Simulation summary

ordered Si₀.₅Ge₀.₅ (space group Cm, No. 8) was studied in GGA-PBEsol, where its smallest separation between any silicon atom and another atom equals 2.371 angstrom.